C5 Ta2 Ti3 [R-3m, #166], Ge_{C} defect (next to 6 Ti), substitution level 1/20 / PBEsol / substitution energy 3.12 eV